monoclinic Ga3Al2P3Sb2 [No. 8], As_{P} center (site 2 of 2), 1 in 9
functional: DFT (PBEsol)
calculated largest spacing between adjacent energy levels near the Fermi level: 0.378 eV
calculated E_LUMO − E_HOMO: 0.378 eV

tetragonal WO3 (tungsten trioxide) [No. 113], In_{W} center, 1 in 8
functional: r2SCAN meta-GGA
calculated largest spacing between adjacent energy levels near the Fermi level: 0.995 eV
calculated E_LUMO − E_HOMO: 0.000 eV
experimental value: undoped WO3 (P21/c): band gap 2.75 eV

trigonal WMo2S5Te [No. 156]
functional: GFN1-xTB (tight binding)
remark: doubtful: it relaxed to a cell whose proportions differ from the given one's by over 8%
calculated largest spacing between adjacent energy levels near the Fermi level: 0.368 eV
calculated E_LUMO − E_HOMO: 0.368 eV

cubic Ba4PbSn3O12 [No. 229], Li_{i}^{0} center, 40-atom cell
functional: HSE06 hybrid DFT
remark: doubtful
calculated largest spacing between adjacent energy levels near the Fermi level: 1.465 eV

monoclinic MgCd5SeTe5 [No. 6]
functional: DD-PBE0
calculated largest spacing between adjacent energy levels near the Fermi level: 1.653 eV
calculated E_LUMO − E_HOMO: 1.653 eV

CaSnBr4 [C2/m], neutral Ca interstitial, 36-atom cell
functional: r2SCAN0
remark: doubtful
calculated largest spacing between adjacent energy levels near the Fermi level: 2.556 eV

B-type Sc2O3 [C2/m]
functional: r2SCAN0
calculated largest spacing between adjacent energy levels near the Fermi level: 6.397 eV
calculated E_LUMO − E_HOMO: 6.397 eV
experimental value: Sc2O3 (Ia-3): band gap 6.0 eV (approximate)

monoclinic MgZn3SeTe3 [No. 8], Se_{Te}^{0} center (next to 2 Mg and 2 Zn), 32-atom cell
functional: mTASK
calculated largest spacing between adjacent energy levels near the Fermi level: 2.535 eV
calculated E_LUMO − E_HOMO: 2.535 eV

monoclinic CoCNO2H5Cl2 [No. 15]
functional: HSE06 hybrid DFT
calculated largest spacing between adjacent energy levels near the Fermi level: 4.371 eV
calculated E_LUMO − E_HOMO: 4.371 eV
largest local spin magnetic moment μ_spin: 2.668 μ_B

orthorhombic YSc6GaN8 [No. 25], Vac_{Sc}^{0} center (site 5 of 6), 32-atom cell
functional: HSE06 hybrid DFT
remark: doubtful: the moment doesn't fit the electron count, so bands are partly filled on this k-mesh
calculated largest spacing between adjacent energy levels near the Fermi level: 0.545 eV
calculated E_LUMO − E_HOMO: 0.000 eV
total spin magnetic moment of the cell: 2 μ_B
largest local spin magnetic moment μ_spin: 0.576 μ_B

chalcopyrite ZnGeAs2 [I-42d]
functional: Hartree-Fock
calculated largest spacing between adjacent energy levels near the Fermi level: 6.803 eV
calculated E_LUMO − E_HOMO: 6.803 eV
experimental value: band gap 1.15 eV (chalcopyrite, at Γ)

hexagonal Bi2Si3O9 [No. 176]
functional: HSEsol
calculated largest spacing between adjacent energy levels near the Fermi level: 4.998 eV
calculated E_LUMO − E_HOMO: 4.998 eV